Computed values

## Cs4LiCa3Br12 (space group Im-3m)
r2SCAN+rVV10 results
EFG asymmetry parameter η at the Ca site: 0.00
Ca quadrupolar coupling magnitude: 0.041 MHz
highest-frequency Ca NQR line: 0.009 MHz